r2SCAN on r2SCAN+rVV10 geometries run on amorphous SiOCN with 11% H (modelled as Si40O40N18C10H14), reaction Si-C + NH3 → Si-NH2 + H-C of one molecule with one Si-C bond, at one 1.88 Å bond picked as typical, with the attacked Si bonded to 2 O, 1 N and 1 C, and the leaving C to 2 H and 2 Si at angles of 106°, 106° and 129° to the bond (remark: not checked against measurements; the glass is a bond-switching model) finished: energy of the molecule beside the bond before it reacts (relative to the free gas and the empty glass) = 0.22 eV
PBE0-D3(BJ) on r2SCAN+rVV10 geometries run on Si32P4O74 supercell representing PSG with Si/P = 8, reaction Si-O + NH3 → Si-NH2 + H-O of one molecule with one Si-O bond, at one 1.65 Å bond picked for a low transition state, with the attacked Si bonded to 4 O, and the leaving O to 1 P and 1 Si at an angle of 153° to the bond (remark: not checked against measurements; the glass is a bond-switching model) finished: energy of the molecule beside the bond before it reacts (relative to the free gas and the empty glass) = -0.59 eV
rev-vdW-DF2 on r2SCAN+rVV10 geometries run on amorphous Si44O66 (SiOₓ, x = 1.5), reaction Si-O + HF → Si-F + H-O of one molecule with one Si-O bond, at one 1.63 Å bond picked as typical, with the attacked Si bonded to 3 O and 1 Si, and the leaving O to 2 Si at an angle of 137° to the bond (remark: not checked against measurements; the glass is a bond-switching model) finished: energy of the molecule beside the bond before it reacts (relative to the free gas and the empty glass) = -0.48 eV
rev-vdW-DF2 on r2SCAN+rVV10 geometries run on amorphous silicon nitride with 20 at.% incorporated H (SiN:H, simulated as Si44N62H26), reaction Si-N + H2S → Si-SH + H-N of one molecule with one Si-N bond, at one 1.79 Å bond picked for a low transition state, with the attacked Si bonded to 1 H and 3 N, and the leaving N to 1 H and 2 Si at angles of 119° and 126° to the bond (remark: not checked against measurements; the glass is a bond-switching model; includes a lasting rearrangement of the glass) finished: energy of the molecule beside the bond before it reacts (relative to the free gas and the empty glass) = 0.07 eV
r2SCAN+rVV10 run on non-crystalline SiC hydrogenated to 42 at.% H (cell formula Si40C44H60), reaction Si-C + H2 → Si-H + H-C of one molecule with one Si-C bond, at one 1.88 Å bond picked as typical, with the attacked Si bonded to 1 H and 3 C, and the leaving C to 2 H and 2 Si at angles of 108°, 111° and 112° to the bond (remark: not checked against measurements; the glass is a bond-switching model) finished: energy of the molecule beside the bond before it reacts (relative to the free gas and the empty glass) = 0.20 eV
rev-vdW-DF2 on r2SCAN+rVV10 geometries run on amorphous TiO2 network, reaction Ti-O + NH3 → Ti-NH2 + H-O of one molecule with one Ti-O bond, at one 1.78 Å bond picked for a low transition state, with the attacked Ti bonded to 5 O, and the leaving O to 2 Ti at an angle of 131° to the bond (remark: not checked against measurements; a learned potential made the glass; the search is unsure in glasses with a metal) finished: energy of the molecule beside the bond before it reacts (relative to the free gas and the empty glass) = -0.42 eV
PBE0-D3(BJ) on r2SCAN+rVV10 geometries run on a-Si:H with C_H = 10 at.% (simulation cell: H12Si108), reaction Si-Si + HF → Si-F + H-Si of one molecule with one Si-Si bond, at one 2.36 Å bond picked as typical, with the attacked Si bonded to 4 Si, and the leaving Si to 4 Si at angles of 88°, 102° and 111° to the bond (remark: not checked against measurements; a learned potential made the glass; some cells of the glass have a lower form) finished: energy of the molecule beside the bond before it reacts (relative to the free gas and the empty glass) = 0.65 eV
r2SCAN on r2SCAN+rVV10 geometries run on OH-containing amorphous SiO2 (OH/Si molar ratio 1/6, cell composition Si36O75H6), reaction Si-OH + H2O → Si-OH + H2O of one molecule with one Si-OH bond, at one 1.61 Å bond picked for a low transition state, with the attacked Si bonded to 4 O, and the leaving O to 1 H and 1 Si at an angle of 120° to the bond (remark: not checked against measurements; the glass is a bond-switching model) finished: energy of the molecule beside the bond before it reacts (relative to the free gas and the empty glass) = -0.66 eV
r2SCAN+rVV10 run on organosilicate glass (SiCOH) with one methyl group to three Si (modelled as Si30C10O55H30), reaction Si-CH3 + H2O → Si-OH + CH4 of one molecule with one Si-CH3 bond, at one 1.83 Å bond picked for a low product, with the attacked Si bonded to 3 O and 1 C, and the leaving C to 3 H and 1 Si at angles of 109°, 112° and 113° to the bond (remark: not checked against measurements; the glass is a bond-switching model) finished: energy of the molecule beside the bond before it reacts (relative to the free gas and the empty glass) = -0.07 eV
rev-vdW-DF2 on r2SCAN+rVV10 geometries run on amorphous Ga2O3 network, reaction Ga-O + H2O → Ga-OH + H-O of one molecule with one Ga-O bond, at one 1.82 Å bond picked as typical, with the attacked Ga bonded to 4 O, and the leaving O to 3 Ga at angles of 119° and 133° to the bond (remark: not checked against measurements; a learned potential made the glass; other bonds change too; the search is unsure in glasses with a metal) finished: energy of the molecule beside the bond before it reacts (relative to the free gas and the empty glass) = -0.65 eV
PBE0-D3(BJ) on r2SCAN+rVV10 geometries run on OSG (SiCOH) with two methyl groups per three Si atoms (modeled as Si27C18O45H54), reaction Si-O + H2 → Si-H + H-O of one molecule with one Si-O bond, at one 1.64 Å bond picked as typical, with the attacked Si bonded to 3 O and 1 C, and the leaving O to 2 Si at an angle of 138° to the bond (remark: not checked against measurements; the glass is a bond-switching model) finished: energy of the molecule beside the bond before it reacts (relative to the free gas and the empty glass) = -0.08 eV
rev-vdW-DF2 on r2SCAN+rVV10 geometries run on hydrogenated amorphous silicon carbonitride (SiCN:H) with 39% H (modelled as Si36N22C28H54), reaction Si-CH3 + H2O → Si-OH + CH4 of one molecule with one Si-CH3 bond, at one 1.85 Å bond picked for a low product, with the attacked Si bonded to 2 N and 2 C, and the leaving C to 3 H and 1 Si at angles of 108°, 110° and 114° to the bond (remark: not checked against measurements; the glass is a bond-switching model) finished: energy of the molecule beside the bond before it reacts (relative to the free gas and the empty glass) = -0.37 eV
rev-vdW-DF2 on r2SCAN+rVV10 geometries run on normal-density amorphous SiO2 generated by bond switching, reaction Si-O + HF → Si-F + H-O of one molecule with one Si-O bond, at one 1.64 Å bond picked for a low transition state, with the attacked Si bonded to 4 O, and the leaving O to 2 Si at an angle of 129° to the bond (remark: not checked against measurements; the glass is a bond-switching model) finished: energy of the molecule beside the bond before it reacts (relative to the free gas and the empty glass) = -0.50 eV
r2SCAN on r2SCAN+rVV10 geometries run on amorphous HfAl2O5 network, reaction Al-O + NH3 → Al-NH2 + H-O of one molecule with one Al-O bond, at one 1.85 Å bond picked as typical, with the attacked Al bonded to 5 O, and the leaving O to 3 Al at angles of 100° and 131° to the bond (remark: not checked against measurements; a learned potential made the glass; other bonds change too; the search is unsure in glasses with a metal) finished: energy of the molecule beside the bond before it reacts (relative to the free gas and the empty glass) = 1.07 eV
r2SCAN+rVV10 run on amorphous SiCN:H with a hydrogen content of 21 at.% (simulation cell Si46N32C26H28), reaction Si-H + NH3 → Si-NH2 + H2 of one molecule with one Si-H bond, at one 1.49 Å bond picked as typical, with the attacked Si bonded to 1 H, 1 N and 2 C, and the leaving H to 1 Si (remark: not checked against measurements; the glass is a bond-switching model; other bonds change too; this glass's gap and easiest reactions may be those of defects) finished: energy of the molecule beside the bond before it reacts (relative to the free gas and the empty glass) = 0.20 eV
r2SCAN+rVV10 run on borophosphosilicate glass (Si28B6P4O75, B:P:Si = 3:2:14), reaction B-O + NH3 → B-NH2 + H-O of one molecule with one B-O bond, at one 1.38 Å bond picked for a low transition state, with the attacked B bonded to 3 O, and the leaving O to 1 B and 1 P at an angle of 140° to the bond (remark: not checked against measurements; the glass is a bond-switching model) finished: energy of the molecule beside the bond before it reacts (relative to the free gas and the empty glass) = -0.95 eV